Calculated properties

HSE06 gives Cs2KIrBr6 (Fm-3m) a theoretical band-gap energy of 3.0 eV.
LDA predicts that W2Ru3Ir3 (P-6m2) has a theoretical band-gap energy of 0.0 eV.
r2SCAN gives ScHfZnSn (P4mm) a density of states within about 0.2 eV of the Fermi energy of 0.933 states/eV per atom, a mean Fermi speed of 2.713 10⁵ m/s, a Drude plasma energy ħω_p averaged over directions of 4.018 eV, a free-carrier plasma energy in the ab plane of 4.357 eV, an unscreened plasma frequency along c of 3.234 eV and a ⟨ρλ⟩ (orientational average) of 12.92 10⁻¹⁶ Ω m².
PBEsol on HSE06 bands + SOC predicts that GaAl2BP4 (P3m1) has a μn (directional avg., T = 300 K) of 142.6 cm2/V·s, an electron mobility in the ab plane at 300 K of 205.2 cm2/V·s, a c-axis component of the electron mobility tensor at 300 K of 17.35 cm2/V·s, an electron mobility (strain-plane average, 300 K) of 205.2 cm2/V·s, an electron mobility μe normal to the strain plane at 300 K of 17.35 cm2/V·s and a hole mobility at 300 K averaged over x, y and z of 140.1 cm2/V·s.